When SiH3SiH2SiH2* → SiH3SiH2* + SiH2* on Si-terminated IrSi(011) (b < a < c) is calculated with harmonic transition-state theory on r2SCAN+rVV10//rev-vdW-DF2 (remark: the same calculation in rev-vdW-DF2 missed its lab check on barriers; an adsorbate has partly split; a lower path, on which other bonds change too, may exist), the log10 of the forward rate constant in s⁻¹ (200 °C) is 4.1, the log10 of the forward rate constant in s⁻¹ (300 °C) is 5.8, the log10 of the forward rate constant in s⁻¹ (400 °C) is 6.9 and the log10 of the backward rate constant in s⁻¹ (300 °C, per site at unit coverages) is -5.8.

We ran harmonic transition-state theory on r2SCAN+rVV10//rev-vdW-DF2 on the reaction Al(acac)(CH3)* → Al(acac)* + CH3* on Ni(111) (acac: acetylacetonate) (remark: the same calculation in rev-vdW-DF2 missed its lab check on barriers; the barrier may be too low, as DFT didn't follow the whole path) and found that its log10 of the forward rate constant in s⁻¹ (200 °C) is 1.7, its log10 of the forward rate constant in s⁻¹ (300 °C) is 3.5, its log10 of the forward rate constant in s⁻¹ (400 °C) is 4.8 and its log10 of the backward rate constant in s⁻¹ (300 °C, per site at unit coverages) is 4.9.

We ran harmonic transition-state theory on rev-vdW-DF2 on the reaction Mo(C6H6)2* → Mo(cyclo[CCHCHCHCHCH])(C6H6)* + H* on Mo(110) precovered with 4.6 H per nm² (1.75 nm² cell) (remark: this method missed its lab check on clean surfaces' barriers; may be too fast, as any rise to the separated fragments isn't counted) and found that its log10 of the forward rate constant in s⁻¹ (200 °C) is 6.4, its log10 of the forward rate constant in s⁻¹ (300 °C) is 7.5 and its log10 of the forward rate constant in s⁻¹ (400 °C) is 8.4.

We ran harmonic transition-state theory on RPBE//rev-vdW-DF2 on the reaction Ru(cymene)(chd)* + O* → Ru(cyclo[C(C(CH3)2)CHCHC(CH3)CHCH])(chd)* + OH* on Ru(0001) (chd: 1,3-cyclohexadiene, cymene: p-cymene) and found that its log10 of the forward rate constant in s⁻¹ (200 °C, per site at unit coverages) is -3.0, its log10 of the forward rate constant in s⁻¹ (300 °C, per site at unit coverages) is -0.2 and its log10 of the forward rate constant in s⁻¹ (400 °C, per site at unit coverages) is 1.8.

When the reaction RhCl(CO)2* + H* → Rh(CO)2* + HCl* on Rh(111) precovered with 11.9 H per nm² (periodic surface cell of 1.01 square nanometres) is calculated with harmonic transition-state theory on r2SCAN+rVV10//rev-vdW-DF2 (remark: the same calculation in rev-vdW-DF2 missed its lab check on clean surfaces' barriers; no saddle was found on the path; the slab's lower magnetic state isn't used; may be too fast, as any rise to the separated fragments isn't counted), the log10 of the forward rate constant in s⁻¹ (200 °C, per site at unit coverages) is -2.2, the log10 of the forward rate constant in s⁻¹ (300 °C, per site at unit coverages) is 1.1 and the log10 of the forward rate constant in s⁻¹ (400 °C, per site at unit coverages) is 3.4.

We ran harmonic transition-state theory on r2SCAN+rVV10//rev-vdW-DF2 on IrAl(110), Al/Ir-terminated: cyclo[CCCH2CCHCHCHCH]* → cyclo[CCCH2CCCHCHCH]* + H* (remark: the same calculation in rev-vdW-DF2 missed its lab check on barriers) and found that its log10 of the forward rate constant in s⁻¹ (200 °C) is 5.4, its log10 of the forward rate constant in s⁻¹ (300 °C) is 6.8, its log10 of the forward rate constant in s⁻¹ (400 °C) is 7.9 and its log10 of the backward rate constant in s⁻¹ (300 °C, per site at unit coverages) is -1.0.

When PF2* → PF* + F* on the Si-terminated (10-11) surface of hexagonal MoSi2 is calculated with harmonic transition-state theory on RPBE//rev-vdW-DF2 (remark: the surface itself rearranges), the log10 of the forward rate constant in s⁻¹ (200 °C) is 5.1, the log10 of the forward rate constant in s⁻¹ (300 °C) is 6.4, the log10 of the forward rate constant in s⁻¹ (400 °C) is 7.4 and the log10 of the backward rate constant in s⁻¹ (300 °C, per site at unit coverages) is 2.7.

When the reaction CH3F* → CH3* + F* on Al-terminated θ-CuAl2(001) is calculated with harmonic transition-state theory on rev-vdW-DF2 (remark: this method missed its lab check on barriers; a structure isn't fully relaxed), the log10 of the forward rate constant in s⁻¹ (200 °C) is 9.3, the log10 of the forward rate constant in s⁻¹ (300 °C) is 9.9, the log10 of the forward rate constant in s⁻¹ (400 °C) is 10.3, the log10 of the backward rate constant in s⁻¹ (300 °C, per site at unit coverages) is -11.6 and the log10 of the reaction probability per collision from the gas (300 °C) is -2.7.